Compound & Space group & Functional & Result \\
\hline
manganese tris(metaphosphate) & Pccn, No. 56 & r2SCAN+U & largest spin moment within a sphere 3.35 μB; mean spin splitting in the top 1 eV of filled states 0.016 eV; mean spin splitting in the bottom 1 eV of empty states 0.12 eV; best other order less best altermagnet 0.3 meV per magnetic atom \\
Rb$_{2}$PbUSe$_{4}$ & P2/m, No. 10 & r2SCAN+rVV10 & largest spin moment within a sphere 2.01 μB \\
Mg$_{4}$CoO$_{5}$ & P-1, No. 2 & r2SCAN+U & largest spin moment within a sphere 2.61 μB \\
HfTaCo2Ir2Zn2 & P-4m2 & r2SCAN & largest spin moment within a sphere 1.36 μB; best other order less best altermagnet -2.1 meV per magnetic atom \\
Mn$_{2}$Ni$_{4}$Zn$_{2}$C & I4/mmm, No. 139 & r2SCAN & largest spin moment within a sphere 3.02 μB \\
SrPdIO$_{6}$ & C2, No. 5 & r2SCAN & largest spin moment within a sphere 0.55 μB \\
Tl$_{2}$Mn$_{2}$VSe$_{4}$ & C2/m, No. 12 & r2SCAN & largest spin moment within a sphere 4.01 μB \\
SrGaOsO$_{5}$ & C2/c, No. 15 & r2SCAN & largest spin moment within a sphere 1.17 μB; best other order less best altermagnet -19 meV per magnetic atom \\
Mn2NiSb6 & P-31m & r2SCAN & largest spin moment within a sphere 3.44 μB \\
USe2Br2 & P-1 & r2SCAN+rVV10 & largest spin moment within a sphere 2.03 μB \\
ScCr4Al8 & I4/mmm & r2SCAN & largest spin moment within a sphere 2.80 μB; best other order less best altermagnet -197 meV per magnetic atom \\
MnAlCl$_{5}$ & C2/c, No. 15 & r2SCAN+U+rVV10 & largest spin moment within a sphere 4.43 μB; mean spin splitting in the top 1 eV of filled states 0.022 eV; mean spin splitting in the bottom 1 eV of empty states 0.024 eV; best other order less best altermagnet 0.0 meV per magnetic atom \\
Ca$_{2}$Mn$_{2}$O$_{7}$ & P-1, No. 2 & r2SCAN+U & largest spin moment within a sphere 1.64 μB \\
V$_{2}$RhAu & P4/mmm, No. 123 & r2SCAN & largest spin moment within a sphere 1.31 μB; mean spin splitting in the top 1 eV of filled states 0.139 eV; mean spin splitting in the bottom 1 eV of empty states 0.13 eV; largest spin polarisation of a current 18 %; best other order less best altermagnet 5.3 meV per magnetic atom \\
Rb3Mn2Se4 & C2/c & r2SCAN+rVV10 & largest spin moment within a sphere 3.99 μB; best other order less best altermagnet -137 meV per magnetic atom \\
Zn$_{2}$FeWO$_{6}$ & P1, No. 1 & r2SCAN+U & largest spin moment within a sphere 3.41 μB \\
LiGd$_{2}$OsO$_{6}$ & P2$_{1}$/c, No. 14 & r2SCAN & largest spin moment within a sphere 6.85 μB; best other order less best altermagnet -3.8 meV per magnetic atom \\
sodium yttrium uranium selenide (Na₄Y₃USe₈) & R3̄m, #166 & r2SCAN+rVV10 & largest spin moment within a sphere 2.66 μB \\
K$_{2}$Ca$_{2}$IrO$_{6}$ & C2/m, No. 12 & r2SCAN & largest spin moment within a sphere 1.21 μB \\
MoBr$_{2}$Cl & Pmmn, No. 59 & r2SCAN+U+rVV10 & largest spin moment within a sphere 2.12 μB; mean spin splitting in the top 1 eV of filled states 0.019 eV; mean spin splitting in the bottom 1 eV of empty states 0.040 eV; best other order less best altermagnet 0.3 meV per magnetic atom \\
CsRb2PtO4 & Immm & r2SCAN & largest spin moment within a sphere 0.86 μB \\
Sr$_{2}$NiTeO$_{6}$ & P2$_{1}$/c, No. 14 & r2SCAN+U & largest spin moment within a sphere 1.72 μB; best other order less best altermagnet -0.8 meV per magnetic atom \\
Mn$_{4}$B$_{3}$ & Pnma, No. 62 & r2SCAN & largest spin moment within a sphere 2.66 μB; best other order less best altermagnet -34 meV per magnetic atom \\
Fr$_{2}$AmO$_{4}$ & I4/mmm, No. 139 & r2SCAN & largest spin moment within a sphere 2.89 μB \\